First-principles data

| Crystal | Space group | Case | Functional | Remark | Result |
|---|---|---|---|---|---|
| rhombohedral Bi2Se3 | R-3m | interstitial B, with the pure elements as reservoirs | r2SCAN+rVV10 with HSE06 band edges | a lower state may be missing; not checked against measurements | defect formation enthalpy with the Fermi energy at midgap 1.00 eV; defect charge state q (E_F at midgap) 3 e |
| Si on Se's site in free-standing monolayer GaSe | - | - | r2SCAN+rVV10 | a lower bound, as the guest's own compounds aren't counted; not checked against measurements | E^f(q = 0) at the Ga-rich limit, Si chemical potential set by bulk Si in the diamond structure 1.81 eV; E^f(q = 0) at the Se-rich limit, Si chemical potential set by bulk Si in the diamond structure 3.07 eV |